According to derived from the RPA on the spins' coupling (on r2SCAN+U's orbitals), CoCsO$_{2}$ (C2/c, No. 15) has an absolute total-energy difference between ferromagnetic order and the most favorable alternative spin ordering in the random-phase approximation of 245 meV per magnetic atom.